Compound, Space group, Case, Functional, Ionization potential [eV]
orthorhombic In3P2Sb(100) surface, Imm2, 8.7-Å-thick slab, HSE, 5.38
rhombohedral ordered Mg0.25Cd0.75S0.25Se0.75(11-20) surface, R3m, 10.6-Å-thick slab, GGA-PBEsol, 5.85
orthorhombic ordered Sn0.5Si0.5O2(110) surface, C222_1, 15.3-Å-thick slab, HSE06@PBE, 9.64
Li2NbBiO6, R-3, "(11-20) surface, 7.8 Å film", HSE06@PBE, 8.35